Simulation summary

Formula; Case; Method; Remark; Result
TiN (100), bare; inhibitor layer of octylphosphonic acid (bound by OctPO3H2 → PC8H18O3* + ½ H2), A = 1.78 nm² per cell; rev-vdW-DF2//r2SCAN+rVV10; "r2SCAN+rVV10 missed its lab check on layers' densities and losses; its electronic state is in doubt; the layer may not be full"; saturation coverage, until sites run out or further molecules gain over 2.0 eV less than the first 5.0 molecules per nm²
a-HfO2 with a surface OH coverage of 6.7 per nm²; inhibitor layer of dichlorodimethylsilane (bound by SiMe2Cl2 + H* → SiC2H6Cl* + HCl), A = 1.19 nm² per cell; ωB97M-V//r2SCAN+rVV10; "r2SCAN+rVV10 missed its lab check on layers' densities and losses; one patch of a glass that a learned potential made"; saturation coverage, until sites run out or further molecules gain over 1.1 eV less than the first 3.3 molecules per nm²